{"compound": "La2CoMnO6 (lanthanum cobalt manganese oxide)", "space_group": "R-3", "system": "(11-20) facet, 8.2 Å film", "method": "HSE06", "ionisation energy [eV]": 5.9}
{"compound": "In4AlAs2Sb3", "space_group": "Imm2", "system": "(100) surface, 4.4 Å film", "method": "r2SCAN", "ionisation energy [eV]": 5.0}
{"compound": "ordered W0.2Mo0.8S2", "space_group": "Cm", "system": "sheet, 1 layer", "method": "r2SCAN", "ionisation energy [eV]": 6.1}
{"compound": "RhNbO4", "space_group": "P2/c", "system": "(010) surface, 11.4 Å film", "method": "r²SCAN+D3(BJ)", "ionisation energy [eV]": 6.8}
{"compound": "BaZrWN4(1 1 0) surface", "space_group": "P21/m", "system": "8.0 Å film", "method": "r²SCAN+SOC", "remark": "doubtful: the cells may differ in a second way, such as a distortion that only some of them made, so their differences needn't come from the stated change", "ionisation energy [eV]": 3.8}
{"compound": "LaCoN3(1 0 0) surface", "space_group": "P-1", "system": "16.2 Å film", "method": "PBEsol", "ionisation energy [eV]": 2.9}
{"compound": "ordered HgSn0.5Si0.5As2(1 0 0) surface", "space_group": "I-4", "system": "6.0 Å film", "method": "HISS", "ionisation energy [eV]": 5.5}
{"compound": "PdP2S6", "space_group": "C2", "system": "sheet, 2 layers", "method": "rev-vdW-DF2", "ionisation energy [eV]": 6.3}
{"compound": "SrCrMn2F8(1 0 0) surface", "space_group": "Cmmm", "system": "10.5 Å film", "method": "r2SCAN", "remark": "not the ground state", "ionisation energy [eV]": 3.8}
{"compound": "wolframite nickel tungsten oxide(0 1 0) surface", "system": "11.2 Å film", "method": "HSE06", "remark": "not the ground state", "ionisation energy [eV]": 9.1}
{"compound": "ZrP2O7 (zirconium(IV) pyrophosphate)", "space_group": "Pnnm", "system": "(0 0 1) facet, 10.9 Å film", "method": "r2SCAN", "ionisation energy [eV]": 8.4}
{"compound": "RhAsS(0 1 0) surface", "space_group": "Pca21", "system": "11.5 Å film", "method": "LDA", "ionisation energy [eV]": 5.1}
{"compound": "ordered CdS0.4Se0.6(1 0 0) surface", "space_group": "C2", "system": "9.5 Å film", "method": "r2SCAN", "ionisation energy [eV]": 5.9}
{"compound": "AuTlBr4", "space_group": "C2/m", "system": "sheet, 4 layers", "method": "rVV10", "ionisation energy [eV]": 6.8}
{"compound": "Rb2PdO2(0 1 0) surface", "space_group": "Cmc21", "system": "16.8 Å film", "method": "r²SCAN+D3(BJ)", "ionisation energy [eV]": 1.8}
{"compound": "Cd2P3I(0 1 0) surface", "space_group": "C2/c", "system": "4.6 Å film", "method": "r2SCAN", "ionisation energy [eV]": 4.4}
{"compound": "CsH2N(1 1 0) surface", "space_group": "P21/m", "system": "9.6 Å film", "method": "HSE06", "ionisation energy [eV]": 3.6}
{"compound": "K2CdGeSe4", "system": "(100) film, about 8 Å thick (on the ordered crystal's own axes), with S for the outermost Se", "method": "PBEsol+D3(BJ)", "ionisation energy [eV]": 5.4}
{"compound": "CsHg2GaSe4(0 0 1) surface", "space_group": "I222", "system": "13.7 Å film", "method": "r2SCAN", "ionisation energy [eV]": 5.7}
{"compound": "Cs2NiH4", "space_group": "I4/mmm", "system": "(100) surface, 15.2 Å film", "method": "MS0", "ionisation energy [eV]": 2.8}
{"compound": "AgTlO2(11-20) surface", "space_group": "R-3m", "system": "6.9 Å film", "method": "PBEsol", "ionisation energy [eV]": 5.3}
{"compound": "ordered AlP0.4Sb0.6(11-20) surface", "space_group": "R3m", "system": "8.3 Å film", "method": "HSE06", "ionisation energy [eV]": 5.5}
{"compound": "CdI2 (cadmium diiodide)", "space_group": "R-3m", "system": "sheet, 4 layers", "method": "r²SCAN+D3(BJ)", "ionisation energy [eV]": 6.6}
{"compound": "Cs2CdGeTe4(1 0 0) surface", "space_group": "I-42m", "system": "4.5 Å film", "method": "HSE06", "ionisation energy [eV]": 5.4}
{"compound": "CuBSe2(0 1 0) surface", "space_group": "Pna21", "system": "7.3 Å film", "method": "HSE06", "ionisation energy [eV]": 5.8}
{"compound": "ordered Cd0.25Zn0.75Se0.5Te0.5(11-20) surface", "space_group": "P3m1", "system": "4.2 Å film", "method": "r²SCAN+D3(BJ)-ATM", "ionisation energy [eV]": 6.0}
{"compound": "ordered Ga0.5Al0.5As0.5Sb0.5(0 1 0) surface", "space_group": "Pmc21", "system": "14.4 Å film", "method": "WC", "ionisation energy [eV]": 4.5}
{"compound": "Cs2PdTe2", "space_group": "Immm", "system": "(010) surface, 8.2 Å film", "method": "r2SCAN", "ionisation energy [eV]": 3.9}
{"compound": "ordered In0.25Al0.75Sb(0 1 0) surface", "space_group": "Cm", "system": "4.4 Å film", "method": "HSE06", "ionisation energy [eV]": 5.5}
{"compound": "AuCoS2(11-20) surface", "space_group": "P63/mmc", "system": "6.6 Å film", "method": "PBEsol", "ionisation energy [eV]": 5.3}
{"compound": "SrZnCl4", "space_group": "I41/a", "system": "(001) surface, 7.1 Å film", "method": "r2SCAN", "ionisation energy [eV]": 7.9}
{"compound": "ilmenite-type zinc tin trioxide(0001) surface", "system": "14.0 Å film", "method": "r2SCAN", "ionisation energy [eV]": 7.0}